First-principles data

Formula	Symmetry	System	Method	Remark	Result
BiBr2GdO2	P4mm	-	r2SCAN + SOC	-	magnetic anisotropy constant 0.18 MJ/m³; magnetic anisotropy energy 0.14 meV per magnetic atom
NbCrP	Pnma	neutral Nb vacancy, Nb-rich	r²SCAN	ends as Cr on Nb's site beside a vacancy of Cr	formation energy 2.48 eV
AuCuZn	I4mm	197Au Mössbauer parameters	r²SCAN	-	quadrupole splitting (Au) -1.03 mm/s; field gradient Vzz (Au) -9.76 ×10²¹ V/m²; field gradient's asymmetry (Au) 0.00
CuO6Se2Sr	C2/c	-	r²SCAN	-	rms displacement at 298 K (Se, a) 0.107 Å; rms displacement at 298 K (Se, b) 0.091 Å; rms displacement at 298 K (Se, c) 0.095 Å; rms displacement at 298 K (O, a) 0.140 Å; rms displacement at 298 K (O, b) 0.111 Å; rms displacement at 298 K (O, c) 0.110 Å
MnRu3	P63/mmc	-	r²SCAN	-	Curie temperature 1250 K; mean field temperature 1430 K; Curie Weiss temperature 1430 K; magnon bandwidth 310 meV
As4La2Ni3Pt	P-4m2	-	r²SCAN	-	energy above hull 38 meV/atom
1T-TaSe2/single-layer SnSe	-	-	r2SCAN+rVV10	-	change of vacuum level on adding the sheet -0.345 eV
film of CuS (0001) (P63/mmc) on Ge2Sb2Te5 (0001) (P-3m1)	-	-	r2SCAN+rVV10 with HSE06 band edges	this method failed a lab check: a barrier's change between two metals on one substrate	electron barrier 0.33 eV; hole barrier -0.03 eV
BCo2FeHf	P4/mmm	-	r2SCAN + SOC	-	magnetic anisotropy constant 3.19 MJ/m³; magnetic anisotropy energy 1.1 meV per magnetic atom; magnetic anisotropy field 27 T; magnetic hardness parameter 6.64; bound on the energy product 18 kJ/m³
Al3HfIr2PdZr2	Amm2	-	r²SCAN	-	field gradient Vzz (Ir) 44.3 ×10²¹ V/m²; field gradient's asymmetry (Ir) 0.02; quadrupole coupling size (Ir) 874 MHz; highest NQR line (Ir) 437 MHz
In7IrO8Ta	F-43m	-	r²SCAN	-	magnetic moment 0.00 μB per atom
CuMoO6Te	P21212	-	r2SCAN+rVV10	-	rms displacement along one axis at 0 K (Cu) 0.042 Å; rms displacement along one axis at 0 K (Mo) 0.037 Å; rms displacement along one axis at 0 K (Te) 0.033 Å; rms displacement along one axis at 0 K (O) 0.061 Å
Cl8HPu2	P-1	-	r2SCAN+rVV10	-	sizes of spin moments (with spin-orbit coupling, Pu) 4.13 μB; net spin moment (with spin-orbit coupling) 8.69 μB per formula unit
low-temperature monoclinic barium bismuthate	P21/c	-	HSE06 + SOC	-	undoped Seebeck coefficient (best conducting, 300 K) -402 μV/K; undoped Seebeck coefficient (second, 300 K) -2 μV/K; undoped Seebeck coefficient (second, 600 K) -10 μV/K
Ba5Zn	C2/m	-	r²SCAN	-	field gradient Vzz (Zn) -1.88 ×10²¹ V/m²; field gradient's asymmetry (Zn) 0.50; quadrupole coupling size (Zn) 5.53 MHz; highest NQR line (Zn) 1.59 MHz
Co3Nb2Ni3	Pmmm	-	r2SCAN + SOC	-	magnetic anisotropy constant 0.0007 MJ/m³; magnetic anisotropy energy 0.0002 meV per magnetic atom